Crystal, Space group, Theory, Result
AuPd2Mg3H3, P-3m1, r2SCAN meta-GGA, rise of pressure for each kelvin at fixed volume and 300 K by r2SCAN 5.77 MPa/K
In2CuLiS4, I-4, r2SCAN meta-GGA, rise of pressure for each kelvin at fixed volume and 300 K by r2SCAN 1.46 MPa/K; thermal expansion along the least expanding axis at 300 K by r2SCAN 6.8 10⁻⁶/K
defect chalcopyrite cadmium thioaluminate, -, r2SCAN meta-GGA, rise of pressure for each kelvin at fixed volume and 300 K by r2SCAN 0.85 MPa/K; thermoelastic relaxation strength at 300 K by r2SCAN 3.22 parts per thousand
LiNbTe2, P63/mmc, r2SCAN meta-GGA, rise of pressure for each kelvin at fixed volume and 300 K by r2SCAN 2.47 MPa/K